Calculated properties

crystal  space group  method  enthalpy of formation [eV atom⁻¹]
AuVS<sub>2</sub>  R-3m  HSE  -0.68